{"compound": "SiPF₇(211)", "space_group": "#198", "method": "r2SCAN", "surface energy γ [J m-2]": 0.04}